DFT results

At the r2SCAN+rVV10 level, PtNiAl2 in I-4m2 shows a formation enthalpy of -0.79 eV/atom.